Computed values

When MnFe₁₄Al (Cmmm, No. 65) is calculated with DFT (PBEsol), the density of states within about 0.4 eV of the Fermi level is 1.043 states/eV per atom, the spin polarisation near the Fermi level is 25.22 % and the largest spin moment on one atom is 2.188 μB.